{"formula": "(0001)-oriented hexagonal La2O3 with a hydroxylated surface (OH coverage: 10.0 nm⁻²)", "case": "band of the O-H stretch of weakly hydrogen-bonded OH bonded to three La (the higher in wavenumber of 2 such; 2 modes per cell) at the reacting site before the step O-H* + MoO2Cl2 → O-MoO2Cl* + HCl, cell area 1.2 nm²", "xc": "r²SCAN+rVV10", "remark": "such values missed their lab check in r2SCAN+rVV10; one of several forms of this termination; rough for a hydrogen-bonded group", "anharmonic wavenumber (Morse estimate) [cm-1]": 3591}
{"formula": "α-quartz SiO2(0001), geminal silanol density 9.7 nm⁻²", "case": "band of the O-H stretch of hydrogen-bonded OH bonded to Si (the higher in wavenumber of 2 such; 2 modes per cell) at the reacting site before the step O-H* + HfCl4 → O-HfCl3* + HCl, cell area 1.4 nm²", "xc": "r²SCAN+rVV10", "remark": "such values missed their lab check in r2SCAN+rVV10; rough for a hydrogen-bonded group", "anharmonic wavenumber (Morse estimate) [cm-1]": 3349}